Calculated properties

At the r2SCAN meta-GGA level, Mg<sub>2</sub>AgO<sub>6</sub>Cl [No. 146] shows a 589 nm reflectivity of 14.71 %, an optical constant n at 589 nm of 1.469, an extinction coefficient κ (λ = 589 nm) of 0.891, an optical constant n at 193 nm of 1.811 and an extinction coefficient κ (λ = 193 nm) of 0.343.
At the AM05 level, TaIr [No. 221] shows a 589 nm reflectivity of 45.33 %, an optical constant n at 589 nm of 1.475, an extinction coefficient κ (λ = 589 nm) of 2.160, an optical constant n at 193 nm of 1.567 and an extinction coefficient κ (λ = 193 nm) of 2.978.
At the r2SCAN meta-GGA level, Au<sub>6</sub>Al [No. 148] (at p = 20 GPa) shows a 589 nm reflectivity of 79.19 %, an extinction coefficient κ (λ = 589 nm) of 3.645 and an extinction coefficient κ (λ = 193 nm) of 1.424.
According to rev-vdW-DF2, TiAsSe4 [P2/m] (on the lattice of TiAsS4) has a 589 nm reflectivity of 48.55 %, an optical constant n at 589 nm of 3.571, an extinction coefficient κ (λ = 589 nm) of 2.620, an optical constant n at 193 nm of 0.756 and an extinction coefficient κ (λ = 193 nm) of 1.988.
According to mBJ, BaAgPTe4 [I-4] has a 589 nm reflectivity of 23.75 %, an optical constant n at 589 nm of 2.846, an extinction coefficient κ (λ = 589 nm) of 0.374, an optical constant n at 193 nm of 1.760 and an extinction coefficient κ (λ = 193 nm) of 1.701.
At the DFT-LDA level, CoPdSi [No. 129] shows a 589 nm reflectivity of 47.45 %, an optical constant n at 589 nm of 3.801, an extinction coefficient κ (λ = 589 nm) of 2.426, an optical constant n at 193 nm of 1.606 and an extinction coefficient κ (λ = 193 nm) of 1.858.
According to DFT (PBEsol), Ni<sub>5</sub>Al<sub>6</sub> [No. 71] has a 589 nm reflectivity of 42.05 %, an optical constant n at 589 nm of 2.595, an extinction coefficient κ (λ = 589 nm) of 2.234, an optical constant n at 193 nm of 1.416 and an extinction coefficient κ (λ = 193 nm) of 2.436.
According to DFT (PBEsol), ordered Ga<sub>1.5</sub>Al<sub>1.5</sub>N<sub>2</sub>Sb [No. 156] (remark: doubtful) has a 589 nm reflectivity of 64.50 %, an optical constant n at 589 nm of 1.209, an extinction coefficient κ (λ = 589 nm) of 2.957 and an extinction coefficient κ (λ = 193 nm) of 1.600.
At the v2-sregTM level, B2 TiIr (at p = 12 GPa) shows a 589 nm reflectivity of 43.47 %, an optical constant n at 589 nm of 3.641, an extinction coefficient κ (λ = 589 nm) of 2.055, an optical constant n at 193 nm of 1.104 and an extinction coefficient κ (λ = 193 nm) of 2.639.
According to DFT (PBEsol), MnB4 [Pnnm] has a 589 nm reflectivity of 39.80 %, an optical constant n at 589 nm of 4.154, an optical constant n at 193 nm of 2.188 and an extinction coefficient κ (λ = 193 nm) of 1.819.
According to r2SCAN meta-GGA, TiCoSi [No. 62] (uniaxial [100] strain of +2%) has a 589 nm reflectivity of 55.26 %, an optical constant n at 589 nm of 3.732, an optical constant n at 193 nm of 1.716 and an extinction coefficient κ (λ = 193 nm) of 1.872.
According to BEEF-vdW, LaCuO3 [R-3c] has a 589 nm reflectivity of 44.00 %, an optical constant n at 589 nm of 1.318, an extinction coefficient κ (λ = 589 nm) of 2.010, an optical constant n at 193 nm of 2.353 and an extinction coefficient κ (λ = 193 nm) of 0.414.
At the rev-vdW-DF2 level, Y2CuInO5 [P3m1] shows a 589 nm reflectivity of 15.78 %, an optical constant n at 589 nm of 2.246, an extinction coefficient κ (λ = 589 nm) of 0.361, an optical constant n at 193 nm of 2.481 and an extinction coefficient κ (λ = 193 nm) of 1.028.
At the mBEEF level, SnGe3Te4 [Pmmm] shows a 589 nm reflectivity of 76.35 %, an optical constant n at 589 nm of 3.151, an extinction coefficient κ (λ = 589 nm) of 6.006, an optical constant n at 193 nm of 1.812 and an extinction coefficient κ (λ = 193 nm) of 1.543.
At the r2SCAN meta-GGA level, AgCd<sub>2</sub>GaO<sub>4</sub> [No. 40] shows a 589 nm reflectivity of 11.87 %, an optical constant n at 589 nm of 1.957, an extinction coefficient κ (λ = 589 nm) of 0.372, an optical constant n at 193 nm of 1.866 and an extinction coefficient κ (λ = 193 nm) of 0.649.
At the DFT (PBEsol) level, HfCrIr<sub>2</sub> [No. 10] shows a 589 nm reflectivity of 60.47 %, an optical constant n at 589 nm of 4.760, an extinction coefficient κ (λ = 589 nm) of 3.871, an optical constant n at 193 nm of 1.606 and an extinction coefficient κ (λ = 193 nm) of 2.544.